At the r2SCAN level, Cu₄TiTeS₃ (space group Cm) shows a me* of 0.68 m0. At the MS-B86bl level, RbSrSbCl₆ (space group P312) shows a me* of 1.86 m0. At the r2SCAN level, CsRb₂Au₃ (space group P4/mmm) (remark: doubtful) shows a me* of 0.26 m0. According to rVV10, CuSCO₃F₃ (space group R-3) has a me* of 0.98 m0. According to PBEsol+D3(BJ), InGa₃TeSeS₂ (space group Cm) has a me* of 0.11 m0. According to r2SCAN+D3(BJ)-ATM, Na₅LiO₆ (space group R32) has a me* of 0.62 m0. According to MS1, ScGeIO₆ (space group P312) has a me* of 0.69 m0. According to PBEsol, BaSr₃Cd₂Sb₄ (space group Cm) has a me* of 0.13 m0.